Computed values

We ran PBE+D3 on Ag₂PbAsI (P3m1) (-0.75% biaxial strain parallel to (0001)) and found that its volume is 27.7 Å³ per atom.

We ran PBEsol on copper manganese phosphide (CuMnP) (P6̄2m) and found that its volume is 11.4 Å³ per atom.

We ran PET-MAD-S 1.6 (machine-learned potential) on hafnium tin oxide (HfSnO₄) (Pmma) (-3% biaxial strain parallel to (100)) and found that its energy relative to the unstrained cell is 27.03 meV/atom and its mean in-plane stress, positive in tension is -7.351 GPa.

We ran LDA on AlBNAs (P6̄m2) (remark: doubtful) and found that its shear modulus (Hill average) is 47.65 GPa, its Young's modulus (Hill average) is 118.5 GPa, its elastic constant C11 is 413.7 GPa, its elastic constant C12 is 142.8 GPa, its elastic constant C13 is 2.94 GPa and its elastic constant C33 is 27.96 GPa.

When Ca₃GeP (Pm3̄m) is calculated with PBE, the bulk modulus is 36 GPa.

We ran PET-OMat-S (machine-learned potential) on rhombohedral GeSe (R3m) and found that its shear modulus (Hill average) is 21.45 GPa, its Young's modulus (Hill average) is 53.49 GPa, its elastic constant C11 is 80.72 GPa, its elastic constant C12 is 22.39 GPa, its elastic constant C13 is 25.07 GPa and its elastic constant C33 is 35.31 GPa.

We ran WC on ordered Sn₀.₅Ge₀.₅Te (P4/nmm) (remark: doubtful) and found that its density of states within about 0.2 eV of the Fermi level is 0.455 states/eV per atom.

When Si7C (P-43m) is calculated with GFN1-xTB (tight binding), the density of states within about 0.2 eV of the Fermi level is 0.200 states/eV per atom, the shear modulus (Hill average) is 52.24 GPa, the Young's modulus (Hill average) is 134.6 GPa, the elastic constant C11 is 155.0 GPa, the elastic constant C12 is 81.31 GPa and the elastic constant C44 is 66.03 GPa.

We ran PBE on SiCO₄ (C2) (remark: doubtful) and found that its hole mass (harmonic mean over directions) is 4.215 m_e.

When aluminum gallium arsenide (Al₂GaAs₃) (I4̄m2) is calculated with GFN1-xTB (tight binding), the volume is 22.4 Å³ per atom.

We ran r2SCAN+rVV10 on ordered Mg₀.₅Zn₀.₅SiN₂ (Pc) (at 20 GPa) and found that its theoretical band gap is 4.73 eV.

When Ge5Si7 (P3m1) is calculated with PET-OMAD-S (machine-learned potential), the shear modulus (Hill average) is 45.98 GPa, the Young's modulus (Hill average) is 115.3 GPa, the elastic constant C11 is 143.4 GPa, the elastic constant C12 is 51.82 GPa, the elastic constant C13 is 36.60 GPa and the elastic constant C33 is 166.4 GPa.

We ran PBEsol on half-Heusler TiPtGe (F-43m) (-0.5% biaxial strain in the (111) plane) and found that its volume is 17.2 Å³ per atom.

We ran PBE on ScPb2NbO6 (Amm2) (+2% biaxial strain in the (100) plane) and found that its lattice constant a is 8.002 Å, its lattice constant b is 6.007 Å, its lattice constant c is 6.144 Å, its density is 7.289 g/cm³, its mean distance to the nearest neighbour is 2.042 Å and its shortest distance from Pb to its first shell of neighbours is 2.392 Å.

When ordered PbS₀.₃₇₅Se₀.₆₂₅ (C2/m) is calculated with PW91, the volume is 29.3 Å³ per atom.

We ran PBE+D3(BJ)-ATM on ordered InGa₀.₅Al₀.₅O₃ (P6̄m2) and found that its bulk modulus is 182 GPa.

When HTlO2 (Pa-3) is calculated with PBEsol, the volume is 10.5 Å³ per atom.

We ran GW (G0W0 from PBE) on fluoroperovskite caesium calcium fluoride and found that its theoretical smallest direct gap is 10.55 eV.

When glaserite-type K₁.₅Na₀.₅CrO₄ (under uniaxial strain of -1% in the [0001] direction) is calculated with HSE06, the theoretical smallest direct gap is 4.254 eV.

We ran PBEsol on nickel monosilicide (NiSi) (Pmmn) (-1.2% biaxial strain parallel to (100)) and found that its longest distance from Si to its first shell of neighbours is 2.373 Å and its strain normal to the (100) plane is 2.074 %.

We ran PBE on SnGe4Se2Te3 (I4mm) and found that its formation energy is -0.13 eV per atom.

When zinc silicon nitride (ZnSiN₂) (R3̄m) (-1% biaxial strain parallel to (0001)) is calculated with PBE, the volume is 8.7 Å³ per atom.

We ran optB86b-vdW on CuGaSTe (Aem2) and found that its density of states within about 0.4 eV of the Fermi level is 0.112 states/eV per atom.

When B2 ruthenium monoaluminide (-0.5% biaxial strain parallel to (111)) is calculated with PBEsol, the lowest optical phonon at the zone centre (negative if imaginary) is 319.1 cm⁻¹.

We ran PBE on elemental gallium (Ga) (Cmce) (-0.5% biaxial strain parallel to (100)) (remark: doubtful: the k-mesh, or the interpolation on it, may be too coarse) and found that its energy relative to the unstrained cell is 0.292 meV/atom and its mean in-plane stress, positive in tension is -0.519 GPa.

We ran PBE on SrZrO₂Se (P4/mmm) and found that its formation energy is -2.53 eV per atom.

When BaSnO₂S (P4/mmm) (at 8 GPa) is calculated with PBEsol, the theoretical band gap is 0.00 eV.

We ran PBE on HfSiC₂ (P3m1) (under uniaxial strain of -1% in the [0001] direction) and found that its theoretical smallest direct gap is 1.472 eV.

When BaMgTe2O7 (Ama2) (+1.5% uniaxial strain along [100]) is calculated with LAK (remark: doubtful), the hole mass (harmonic mean over directions) is 1.970 m_e.

We ran PBE on Sc2Ge2Se5 (P-3m1) and found that its theoretical smallest direct gap is 0.771 eV.

When orthorhombic barium indium oxide (under uniaxial strain of -1% in the [100] direction) is calculated with PBEsol, the energy relative to the unstrained cell is 0.510 meV/atom and the uniaxial stress, positive in tension is -0.884 GPa.

We ran PBE on osmium tin selenide (OsSnSe) (Pmn2₁) (remark: doubtful) and found that its hole mass (harmonic mean over directions) is 1.094 m_e.